{"compound": "NbRuCo2", "space_group": "Pmm2", "method": "PET-OMat-S (machine-learned potential)", "formation energy [eV/atom]": -0.13}
{"compound": "cubic Ni₃Fe", "space_group": "Fm-3m, cubic", "measured": "Fe0.25Ni0.75 (Pm-3m): saturation moment per atom = 1.22 μB (single crystal, 300 K, atomically ordered, volume magnetization)", "method": "DFT (PBEsol)", "net magnetic moment [μB/atom]": 1.12}